Computed values

At the DFT-r2SCAN level, Co2NiGe2 in P4/mbm, no. 127 shows a mean density of states in a window of roughly ±0.2 eV centred on EF of 0.670 states/eV per atom.
At the PBEsol+SOC level, La3Ni2N3P2 in I4/mmm shows a mean density of states in a window of roughly ±0.2 eV centred on EF of 0.321 states/eV per atom.
At the vdW-DF-cx level, ordered In0.5Al1.5NAs in Cm, no. 8 (at 3 GPa) shows a mean density of states in a window of roughly ±0.2 eV centred on EF of 0.057 states/eV per atom.
At the DFT-r2SCAN level, Sn8AgNi in C222, no. 21 shows a mean density of states in a window of roughly ±0.2 eV centred on EF of 0.396 states/eV per atom.